DFT results

Calculations on TiSi2O6 [C222] with PBE (remark: doubtful: it includes the strain energy of another functional's geometry) yield an E$_f$ of -2.88 eV per atom.
Calculations on a 2D sheet of HfTiSe$_2$Te$_2$ with WC (remark: doubtful: it includes the strain energy of another functional's geometry) yield an E$_f$ of -0.96 eV per atom.
Calculations on Rb$_2$MoCl$_6$ [Fm-3m, No. 225] with PBEsol (remark: doubtful: it includes the strain energy of another functional's geometry) yield an E$_f$ of -1.48 eV per atom. In the lab, Rb2MoCl6 (Fm-3m) shows a formation enthalpy of -1479 kJ/mol, or -1.703 eV/atom (single crystal, 298 K).
Calculations on PtNiS$_2$ [R3m, No. 160] with LDA yield an E$_f$ of -0.37 eV per atom.
With TPSS, we obtain for BaCdPF [P4/nmm] (remark: doubtful: it includes the strain energy of another functional's geometry) an E$_f$ of -1.84 eV per atom.
With LDA, we obtain for BiSb (bismuth antimonide) [F-43m, No. 216] an E$_f$ of 0.34 eV per atom.
With PBEsol, we obtain for CsTi$_2$P$_2$ [I4/mmm, No. 139] an E$_f$ of -0.82 eV per atom.
Calculations on NaSrTa$_2$O$_6$ [Cmmm, No. 65] with MACE-MPA-0 (machine-learned potential) yield an E$_f$ of -2.94 eV per atom.
Calculations on LaFe2P2 [I4/mmm] with RPBE (remark: doubtful: it includes the strain energy of another functional's geometry) yield an E$_f$ of -0.88 eV per atom.
With PBE, we obtain for Pb2Si4C3Ge3 [P3m1] (remark: doubtful: it includes the strain energy of another functional's geometry) an E$_f$ of 0.65 eV per atom.
Calculations on ordered Cd$_{0.5}$Zn$_{0.5}$Cl$_2$ [I-4, No. 82] with MACE-MPA-0 (machine-learned potential) (remark: doubtful: it relaxed to a cell whose proportions differ from the given one's by over 8%) yield an E$_f$ of -1.24 eV per atom.
Calculations on Pb$_3$Hg$_2$Te$_5$ [C2/m, No. 12] with MACE-MPA-0 (machine-learned potential) yield an E$_f$ of -0.25 eV per atom.
Calculations on LiCuB$_2$C$_2$ [P-3m1, No. 164] with r2SCAN yield an E$_f$ of -0.12 eV per atom.
With revPBE, we obtain for ordered CdS$_{0.5}$Se$_{0.5}$ [P4/mmm, No. 123] (remark: doubtful: it includes the strain energy of another functional's geometry) an E$_f$ of -0.44 eV per atom.
Calculations on CoRuV4 [P4/mmm] with SevenNet-0 (machine-learned potential) yield an E$_f$ of 0.21 eV per atom.
With r2SCAN, we obtain for a 2D sheet of TaRhTe$_4$ (remark: doubtful: it includes the strain energy of another functional's geometry) an E$_f$ of -0.45 eV per atom.
With PBE, we obtain for AgGaO$_2$ (silver gallate) [R3m, No. 160] an E$_f$ of -1.15 eV per atom.
With revTPSS, we obtain for In4PAs3 [I-42m] (remark: doubtful: it includes the strain energy of another functional's geometry) an E$_f$ of -0.17 eV per atom.
Calculations on Cd$_6$SSe$_3$Te$_2$ [C2/m, No. 12] with LDA yield an E$_f$ of -0.39 eV per atom.
With PET-OMat-S (machine-learned potential), we obtain for MnPdCoNi5 [Pmm2] an E$_f$ of -0.02 eV per atom.
Calculations on GaAlAsSb [I212121] with r2SCAN yield an E$_f$ of -0.37 eV per atom.
Calculations on In$_2$GaAlAs$_4$ [P3m1, No. 156] with PBE yield an E$_f$ of -0.29 eV per atom.
Calculations on LiAuIn$_2$Se$_4$ [I-4, No. 82] with PBEsol yield an E$_f$ of -0.54 eV per atom.
Calculations on Zr$_2$GeSiO$_8$ [Cmmm, No. 65] with PBE yield an E$_f$ of -2.60 eV per atom.
Calculations on W$_3$Ni$_2$ [P4/mmm, No. 123] with SevenNet-0 (machine-learned potential) yield an E$_f$ of -0.02 eV per atom.
With PET-OMat-S (machine-learned potential), we obtain for Pb$_2$CGe [P-4m2, No. 115] an E$_f$ of 0.96 eV per atom.
Calculations on K$_4$Sb$_3$ [Cmcm, No. 63] with PBE+D3(BJ) (remark: doubtful: it includes the strain energy of another functional's geometry) yield an E$_f$ of -0.41 eV per atom.
Calculations on CoNi [P4/nmm, No. 129] with revTPSS (remark: doubtful: it includes the strain energy of another functional's geometry) yield an E$_f$ of 0.00 eV per atom.
With MACE-MPA-0 (machine-learned potential), we obtain for PdNiSi [F-43m, No. 216] an E$_f$ of -0.15 eV per atom.
With PBE, we obtain for LiTaRu2 [Fm-3m] an E$_f$ of -0.18 eV per atom.
Calculations on Nb2CPb [P63/mmc] with PBEsol yield an E$_f$ of -0.37 eV per atom.
With RPBE, we obtain for Ni5CuSe6 [R-3] (remark: doubtful: it includes the strain energy of another functional's geometry) an E$_f$ of -0.12 eV per atom.